Simulation summary

HfWTi3C5 (R3m) (at a pressure of 2 GPa) was studied in r2SCAN, where its change in cell volume equals -0.703 %.
Within rev-vdW-DF2, zirconium triselenide (P21/m) (+3% equibiaxial strain in (001), other strain components zero) is found to have a median optical transition energy of 3.653 eV, an E_strained − E_unstrained of 15.49 meV/atom and a mean in-plane stress (negative in compression) of 3.301 GPa.
CuTePSe (R3m) was studied in HSE06, where its atomic volume equals 24.3 Å3/atom.
Within HSE06+D3(BJ), silicon(IV) selenide (I-42d) is found to have a calculated energy band gap of 3.04 eV. In the lab, SiSe2 (phase not stated) shows a band gap of 2.4 eV.
Within AM05, Mn2N (P-31m) (spins 120° order) (remark: doubtful: it includes the strain energy of another functional's geometry) is found to have an E − E(FM start) of -10.79 meV per Mn atom.
Within v2-sregTM, rutile iridium(IV) oxide is found to have a calculated energy band gap of 0.00 eV. Experimentally, it has a band gap of 0 eV (rutile, metallic, no gap).
Within MACE-MPA-0 (machine-learned potential), TiV2Mo (Fm-3m) is found to have a lowest ω_opt(Γ) (< 0 if imaginary) of 190.0 1/cm.
europium hydride chloride (P4/nmm) (uniaxial strain ε = -0.5% along [110]) was studied in HSE06, where its largest on-site spin moment equals 6.814 Bohr magnetons.
Within PBEsol, MgNi2Ga (Pm-3m) is found to have a bulk modulus K of 123 GPa.
V4ZnC2As (P-6m2) (uniaxial strain ε = +1.5% along [11-20]) was studied in HSE12s, where its calculated energy band gap equals 0.00 eV.
Within PET-OMat-S (machine-learned potential), PuB2C (R-3m) is found to have an atomic volume of 11.1 Å3/atom.
Within PET-OMat-S (machine-learned potential), W2Cu5Pt7Pd2 (I-42m) is found to have an atomic volume of 14.5 Å3/atom.
HfNbMnFe (F-43m) was studied in SG4, where its bulk modulus K equals 211 GPa.
C2N2Se3 (Pnma) (at 1 GPa) was studied in r²SCAN+D3(BJ), where its CBM effective mass equals 0.66 m₀.
Within r2SCAN, Cs2TlRhCl6 (Fm-3m) is found to have a formation enthalpy of -1.54 eV per atom.
CaYCu2Ga (Imm2) was studied in LDA, where its mean density of states in a window of roughly ±0.2 eV centred on EF equals 0.510 states/eV per atom.
Co5PdNi2 (R3m) was studied in SevenNet-l3i5 (machine-learned potential), where its Hill-averaged shear modulus GH equals 70.76 GPa, its modulus of elasticity (Hill average) equals 187.0 GPa, its elastic constant C11 equals 320.0 GPa, its elastic constant C12 equals 141.2 GPa, its elastic constant C13 equals 86.50 GPa and its elastic constant C33 equals 310.8 GPa.
Within PBEsol, Ge2Sn4Se5Te (P3m1) is found to have an atomic volume of 25.4 Å3/atom.
Within r2SCAN, CsSnBiBr6 (P-31c) is found to have a harmonic average of the effective mass of holes over crystal directions of 6.375 m₀ and an energy difference ΔE with respect to the P312 ordered configuration of -0.127 meV/atom.
CaMnSb2 (P4/nmm) (+1.5% equibiaxial strain in (001)) was studied in Hartree-Fock, where its total magnetic moment per atom equals 0.00 Bohr magnetons per atom.
MgPd6Ga (P4/mmm) was studied in HSE06, where its νH equals 0.382.
Within r2SCAN, MoCo2Al3 (P4/mmm) is found to have a formation enthalpy of -0.40 eV per atom.
Within HSE06, Hf3B4 (Immm) (at a pressure of 5 GPa) is found to have a mean density of states in a window of roughly ±0.2 eV centred on EF of 0.204 states/eV per atom.
La2ScLuO6 (Pm) was studied in PBEsol, where its CBM effective mass equals 0.64 m₀.
ordered LaPd2Ga0.5Al1.5 (P-4m2) was studied in HSE06, where its atomic volume equals 19.7 Å3/atom.
Ag6Au2In (Immm) was studied in r²SCAN+rVV10, where its formation enthalpy equals -0.08 eV per atom.
Within PET-OMAD-S (machine-learned potential), Sn2Ge5Se7 (R-3m) is found to have a Hill-averaged shear modulus GH of 29.72 GPa, a modulus of elasticity (Hill average) of 76.70 GPa, an elastic constant C11 of 96.96 GPa, an elastic constant C12 of 29.72 GPa, an elastic constant C13 of 52.26 GPa and an elastic constant C33 of 87.73 GPa.
VTi2C2 (P63/mmc) was studied in MACE-MPA-0 (machine-learned potential) (remark: without LO-TO splitting), where its ω_max(Γ) equals 590 1/cm.
Within HSE06, Lu3ScGe4 (Cm) (+1% equibiaxial strain in (010)) is found to have a calculated energy band gap of 0.00 eV.
Ba2PbMoO6 (C2/m) was studied in r2SCAN, where its calculated energy band gap equals 1.53 eV.
Pb2CdSnTe4 (Cccm) (uniaxial strain ε = -1.6% along [100]) was studied in r2SCAN, where its length of lattice vector a equals 8.873 angstrom, its b-axis lattice constant equals 12.78 angstrom, its lattice constant c equals 9.103 angstrom, its D_calc equals 7.441 g cm⁻³, its nearest-neighbor distance averaged over all atoms equals 3.137 angstrom and its minimum first-shell distance around Sn equals 3.153 angstrom.
ordered Sr0.25Ca0.75Mg (P4/mmm) was studied in r2SCAN, where its bulk modulus K equals 25 GPa.